Formula; Space group; Functional; Remark; Result
YCrCoSi₂; P4/nmm; r2SCAN; -; "largest atomic moment 2.81 μB; magnetisation 0.00 T; size of the spin polarisation at Fermi level 0.00 %; lead of parallel spins over the best other order -308 meV per magnetic atom"
KSrLaTi₂ReO₉; P3c1; r²SCAN+U; -; "largest atomic moment 1.20 μB; magnetisation 0.00 T; lead of parallel spins over the best other order -102 meV per magnetic atom"
CoPd₄Zn₃; I4/mmm; r2SCAN; the magnetic order is undecided; "largest atomic moment 2.10 μB; magnetisation 0.24 T; size of the spin polarisation at Fermi level 26 %; lead of parallel spins over the best other order 2 meV per magnetic atom"
LiV₃Mo₆N₁₂; P2₁/c; PBEsol; -; "largest atomic moment 0.86 μB; magnetisation 0.10 T; size of the spin polarisation at Fermi level 82 %; lead of parallel spins over the best other order 25 meV per magnetic atom"
TiMo₆Te₆; C2/m; r²SCAN+rVV10; -; "largest atomic moment 1.26 μB; magnetisation 0.00 T; size of the spin polarisation at Fermi level 0.00 %; lead of parallel spins over the best other order -5 meV per magnetic atom"
RuV₂O₅; C2; r²SCAN+U; -; "largest atomic moment 1.44 μB; magnetisation 0.35 T; size of the spin polarisation at Fermi level 100 %"
LaMn₃AlN₄; P4₂/m; HSE06; -; "largest atomic moment 3.77 μB; magnetisation 0.00 T"
FeScAlCrTe₆; P2₁/m; r²SCAN+rVV10; -; "largest atomic moment 3.41 μB; magnetisation 0.12 T; lead of parallel spins over the best other order -114 meV per magnetic atom"
TiMn₂Rh; Cmcm; r2SCAN; -; "largest atomic moment 3.63 μB; magnetisation 0.00 T; size of the spin polarisation at Fermi level 0.00 %; lead of parallel spins over the best other order -77 meV per magnetic atom"
BiCrBPTe₆; Pca2₁; r²SCAN+rVV10; -; "largest atomic moment 2.84 μB; magnetisation 0.00 T; size of the spin polarisation at Fermi level 0.00 %; lead of parallel spins over the best other order -240 meV per magnetic atom"
Mn₃InGaAs₄; P3m1; r²SCAN+rVV10; the magnetic order is undecided; "largest atomic moment 3.88 μB; magnetisation 0.73 T; size of the spin polarisation at Fermi level 9 %; lead of parallel spins over the best other order 0.0 meV per magnetic atom"
BiCu3O6; Cmmm; r2SCAN; -; "largest atomic moment 0.87 μB; magnetisation 0.42 T; size of the spin polarisation at Fermi level 96 %; lead of parallel spins over the best other order 14 meV per magnetic atom"
Fe₁₄O₁₉(OH)₄; C2; r²SCAN+U+rVV10; -; "largest atomic moment 3.91 μB; magnetisation 0.00 T; lead of parallel spins over the best other order -253 meV per magnetic atom"
Ba3Fe4Ru2Ge6; I4/mmm; r2SCAN; -; "largest atomic moment 2.72 μB; magnetisation 0.00 T; size of the spin polarisation at Fermi level 0.00 %; lead of parallel spins over the best other order -100.7 meV per magnetic atom"
CoRu; P6₃/mmc; r2SCAN; -; "largest atomic moment 1.96 μB; magnetisation 0.00 T; size of the spin polarisation at Fermi level 0.00 %; lead of parallel spins over the best other order -12 meV per magnetic atom"
SrLaCoSbO6; R3; r²SCAN+U; -; "largest atomic moment 2.61 μB; magnetisation 0.00 T; lead of parallel spins over the best other order -8.7 meV per magnetic atom"